First-principles data

Task: estimate the r2SCAN+rVV10 result for the reaction NH3(g) → NH2* + H* (dissociative adsorption; NH2 goes to the Al rest atom and H to the Al adatom) at an adatom and the nearest rest atom (bare Al and bare Al) on clean Al-adatom-reconstructed AlN(0001)-2×2 (1.00 nm² cell).
Answer: ZPE correction to the activation energy relative to the adsorbed state -0.20 eV, ΔZPE‡ relative to the separated reactants -0.09 eV, change in zero-point energy upon adsorption, before any reaction 0.12 eV and zero-point correction to the reaction energy (from the separated reactants to the product) -0.03 eV

Q: What does r2SCAN+rVV10 give for the etch step (*Si)SiF3 → *SiF + SiF2(g) (SiF2 leaving; once the site has reacted with 2 F2) on (110)-oriented silicon in which every top surface atom carries one F atom (1.25 nm² cell)?
A: The zero-point correction to the activation barrier is -0.05 eV.

Task: estimate the r2SCAN+rVV10 result for the reaction SiH3* → SiH* + H2(g) (elimination from an adsorbed fragment; the group's H leaves with one of its own H atoms) at two bonded surface atoms (Ge-SiH3 and Ge-H) on otherwise H-passivated Ge(110) surface (1.36 nm² cell) (remark: the saddle covers only part of the step).
Answer: ΔE_ZPE of activation -0.11 eV

Task: estimate the r2SCAN+rVV10 result for the etch step (*O)SiF3 + ClF3(g) → *OClF2 + SiF4(g) (ClF3 breaking the last Si-O back bond; once the site has reacted with 1 HF) on a-SiO2 with a surface fluorine concentration of 4.1 at./nm² (at the Si that starts bonded to F at 1.56, F at 1.57, F at 1.57 and O at 1.61 Å, whose 1.61 Å bond breaks, 1.45 nm² cell) (remark: one patch of a glass that a learned potential made; one site of one small amorphous model; the surface is metastable, as it has a lower form).
Answer: zero-point energy correction to the barrier relative to the adsorbed reactant 0.01 eV, ZPE correction to E_TS (referenced to the separated reactants) 0.03 eV and ΔE_ZPE of adsorption into the pre-reaction state 0.02 eV

Task: estimate the r2SCAN+rVV10 result for the reaction SiHCl3(g) → SiHCl2* + Cl* (dissociative adsorption; SiHCl2 goes to the C atom and Cl to the Si atom) at the two atoms of one dimer (bare Si and bare C) on otherwise H-saturated Si(001)(2×1) (2.36 nm² cell).
Answer: ZPE correction to the activation barrier, relative to the adsorbed state -0.01 eV, zero-point correction to E_TS, with the separated reactants as the zero of energy 0.00 eV, ZPE(adsorbed state before reaction) − ZPE(separated reactants) 0.01 eV and ZPE contribution to the overall reaction energy, from the separated reactants to the product 0.04 eV

Q: What does r2SCAN+rVV10 give for the reaction HfCl4 → HfCl3* + Cl* (dissociative adsorption) on bare rutile SnO2(110) (1.29 nm² cell) (remark: sensitive to the slab's thickness; the saddle may be that of another motion)?
A: The ZPE correction to the activation barrier, relative to the adsorbed state is -0.02 eV and the zero-point correction to E_TS, with the separated reactants as the zero of energy is 0.02 eV.

Q: What does r2SCAN+rVV10 give for the reaction Hf(NMe2)4 → Hf(NMe2)3* + NMe2* (dissociative adsorption) on bare Rh(111) (0.99 nm² cell) (remark: crowded by its periodic images; r2SCAN+rVV10's magnetism here may be an artefact)?
A: The ZPE correction to the activation barrier, relative to the adsorbed state is -0.03 eV and the zero-point correction to E_TS, with the separated reactants as the zero of energy is -0.02 eV.

Q: What does r2SCAN+rVV10 give for the etch step *MoOF3 + *F → MoOF4(g) (the Mo is an adatom, and takes F from the terrace) on Mo(110) with 0.9 F/nm² on the terrace (1.12 nm² cell) (remark: other bonds change too)?
A: The ZPE correction to E_a is 0.01 eV and the zero-point correction to the reaction energy to the separated products is 0.03 eV.

Task: estimate the r2SCAN+rVV10 result for the reaction N-BCl2* + NH3 + NH3 → N-BCl(NH2)* + NH3·HCl (co-reactant's ligand exchange; following N-H* + BCl3 → N-BCl2* + HCl; the grafted B is bonded to one NH of the surface) on β-phase Si3N4(0001) with surface group densities of 6.0 nm⁻² (NH2) and 6.0 nm⁻² (NH) (1.50 nm² cell).
Answer: ZPE correction to the activation barrier, relative to the adsorbed state -0.12 eV, zero-point correction to E_TS, with the separated reactants as the zero of energy 0.13 eV and zero-point correction to the co-adsorption energy of both molecules before reaction 0.25 eV

Task: estimate the r2SCAN+rVV10 result for the reaction Mg(C5H5)2(g) → MgC5H5* + C5H5* (dissociative adsorption; MgC5H5 goes to the Ga atom and C5H5 to the N atom) at two bonded surface atoms (bare Ga and bare N) on GaN(11-20) clean surface (1.14 nm² cell) (remark: crowded by its periodic images; the saddle covers only a later part of the step; the saddle covers only part of the step).
Answer: zero-point-energy correction to the energy barrier from the initial state of the path 0.00 eV and zero-point correction to E_TS, with the separated reactants as the zero of energy -0.01 eV

Q: What does r2SCAN+rVV10 give for the reaction O-H* + InEt3 → O-InEt2* + C2H6 (first ligand exchange) on hydroxylated β-Ga2O3(010) with a terminal-OH coverage of 5.8 per nm² and a bridging-OH coverage of 5.8 per nm² (1.37 nm² cell)?
A: The ZPE correction to the activation barrier, relative to the adsorbed state is -0.11 eV, the zero-point correction to E_TS, with the separated reactants as the zero of energy is -0.10 eV, the ZPE(adsorbed state before reaction) − ZPE(separated reactants) is 0.01 eV and the ZPE(separated products) − ZPE(separated reactants) is -0.01 eV.

Q: What does r2SCAN+rVV10 give for the ligand transfer O* + SF4 → O-SF3* + F*, which hands F to a top In atom (originally bonded to 5 O) on adsorbate-free In2O3(111) (bixbyite) (1.78 nm² cell)?
A: The ZPE correction to the activation energy from the adsorbed state is -0.01 eV, the ZPE(TS) − ZPE(separated reactants) is 0.00 eV and the ZPE correction to E_ads before reaction is 0.01 eV.

Task: estimate the r2SCAN+rVV10 result for the reaction AlCl3 → AlCl2* + Cl* (dissociative adsorption) on bare amorphous InGaZnO4 (1.16 nm² cell) (remark: one patch of a glass that a learned potential made).
Answer: ZPE correction to the activation energy relative to the adsorbed state -0.01 eV, ΔZPE‡ relative to the separated reactants 0.03 eV, change in zero-point energy upon adsorption, before any reaction 0.04 eV and zero-point correction to the reaction energy (from the separated reactants to the product) 0.05 eV

Task: estimate the r2SCAN+rVV10 result for the reaction H* + H* → H2(g) (recombinative desorption) at the two atoms of one dimer (Si-H and Si-H) on H-covered Si(001)-(2×1) whose reaction site has one Sn atom directly underneath (2.36 nm² cell).
Answer: ΔE_ZPE of activation -0.10 eV and zero-point energy correction to the reaction energy to the separated products -0.16 eV

Q: What does r2SCAN+rVV10 give for the reaction O-H* + SnI4 → O-SnI3* + HI (first ligand exchange) on wurtzite ZnO(0001) with a bridging hydroxyl coverage of 5.6 OH/nm² (1.08 nm² cell) (remark: the polar slab has an unscreened field)?
A: The zero-point correction to the activation barrier (from an intermediate) is -0.12 eV, the zero-point correction to E_TS, with the separated reactants as the zero of energy is -0.09 eV, the ZPE(adsorbed state before reaction) − ZPE(separated reactants) is 0.03 eV and the ZPE(separated products) − ZPE(separated reactants) is -0.13 eV.

Task: estimate the r2SCAN+rVV10 result for the reaction C2H5* → H* + C2H4(g) (β-hydride elimination; the group's β H atom goes to a surface P atom that is bonded to its site) at the two atoms of one dimer (In-C2H5 and bare P) on otherwise clean InP(001) with the (2×4) mixed-dimer reconstruction (2.77 nm² cell).
Answer: ΔE_ZPE of activation -0.18 eV and zero-point energy correction to the reaction energy to the separated products -0.14 eV

Q: What does r2SCAN+rVV10 give for the ligand transfer F* + AlCl(CH3)2 → Cl* + AlF(CH3)2, which hands Cl to a top Ga atom (originally bonded to 6 F) on GaF3(01-12) surface at a six-coordinate site (2.01 nm² cell)?
A: The zero-point energy (ZPE) contribution to the barrier height, relative to the path's starting point is -0.01 eV, the ZPE(TS) − ZPE(separated reactants) is 0.06 eV, the ZPE correction to E_ads before reaction is 0.05 eV and the ZPVE correction to ΔE_rxn (separated products relative to separated reactants) is -0.01 eV.

Task: estimate the r2SCAN+rVV10 result for the reaction H2(g) → H* + H* (dissociative adsorption; H goes to the In adatom and H to the In rest atom) at an adatom and the nearest rest atom (bare In and bare In) on clean InN(0001)-2×2 with In adatoms (1.30 nm² cell).
Answer: ZPE correction to the activation barrier, relative to the adsorbed state -0.08 eV, zero-point correction to E_TS, with the separated reactants as the zero of energy -0.01 eV and ZPE(adsorbed state before reaction) − ZPE(separated reactants) 0.07 eV

Q: What does r2SCAN+rVV10 give for the reaction O-H* + Zr(NMe2)4 → O-Zr(NMe2)3* + HNMe2 (first ligand exchange) on amorphous Ta2O5 with 4.7×10¹⁴ OH/cm² (1.27 nm² cell) (remark: one patch of a glass that a learned potential made)?
A: The ZPE correction to the activation barrier, relative to the adsorbed state is -0.03 eV, the zero-point correction to E_TS, with the separated reactants as the zero of energy is -0.01 eV and the ZPE(adsorbed state before reaction) − ZPE(separated reactants) is 0.02 eV.

Q: What does r2SCAN+rVV10 give for the etch step (*Si)Ge(OH)3 + H2O(g) → *SiH + Ge(OH)4(g) (H2O breaking the last Ge-Si back bond; once the site has reacted with 2 H2O) on Si0.5Ge0.5(100)-(2×1), with one H on each dimer atom (at the Ge that starts bonded to O at 1.78, O at 1.79, O at 1.80 and Si at 2.39 Å, whose 2.39 Å bond breaks, 1.22 nm² cell) (remark: one random arrangement of the alloy; the saddle covers only part of the step)?
A: The zero-point energy correction to the barrier relative to the adsorbed reactant is -0.04 eV and the ZPE correction to E_TS (referenced to the separated reactants) is 0.05 eV.

Task: estimate the r2SCAN+rVV10 result for the reaction O-H* + (O)2MoCl3* → (O)3MoCl2* + HCl (later ligand exchange; following O-H* + MoCl5 → O-MoCl4* + HCl and then O-H* + O-MoCl4* → (O)2MoCl3* + HCl; the grafted Mo is bonded to two O and one OH of the surface) on α-Al2O3(0001), hydroxylated, 15.3 bridging OH groups/nm² (1.37 nm² cell).
Answer: zero-point correction to the activation barrier (from an intermediate) -0.17 eV

Task: estimate the r2SCAN+rVV10 result for the reaction O-Hf(NMe2)3* + H2O → O-Hf(NMe2)2(OH)* + HNMe2 (co-reactant's ligand exchange; following O-H* + Hf(NMe2)4 → O-Hf(NMe2)3* + HNMe2; the grafted Hf is bonded to two O and one OH of the surface) on hydroxylated monoclinic ZrO2(001), with 7.5 bridging OH per nm² (1.07 nm² cell).
Answer: zero-point correction to the activation barrier (from an intermediate) -0.01 eV, zero-point correction to E_TS, with the separated reactants as the zero of energy 0.08 eV, ZPE(adsorbed state before reaction) − ZPE(separated reactants) 0.15 eV and ZPE(separated products) − ZPE(separated reactants) 0.13 eV

Task: estimate the r2SCAN+rVV10 result for the reaction RuO4 → RuO3* + O* (dissociative adsorption) on bare TiN(100) surface (1.16 nm² cell) (remark: other bonds change too; the saddle covers only a later part of the step).
Answer: zero-point-energy correction to the energy barrier from the initial state of the path -0.01 eV and zero-point correction to E_TS, with the separated reactants as the zero of energy 0.01 eV